formula; space group; method; mean electronic relative permittivity; long-wavelength refractive index (mean over directions)
monoclinic BaAgI3; C2/m; PBEsol; 4.713; 2.171